Q: What does optB88-vdW//r²SCAN+rVV10 give for a full inhibitor layer of aniline (bound by aniline + F* → C6H6N* + HF) on a-SiO2 with 4.1 F/nm² (grafting density 3.4 molecules/nm², 1.45 nm² simulation cell) (remark: r2SCAN+rVV10 missed its lab check on layers' densities and losses; one patch of a glass that a learned potential made; the full layer is unfavourable at 200 °C and 100 Pa; the slab has a lower form; this layer may not form)?
A: The layer-averaged reaction energy per molecule is 0.33 eV and the reaction energy of re-inserting the least stable molecule into the layer is 0.32 eV.